DFT results

crystal; case; theory; remark; full width at half maximum of the emission band at 0 K for electron capture at charge +1 [eV]
ferroelectric orthorhombic hafnium dioxide; Lu-for-Hf substitution, total spin moment of 2 μB in the +1 charge state and 1 μB in the 0 charge state; HISS; "the same atoms are lower as another defect; such values missed their lab check"; 0.55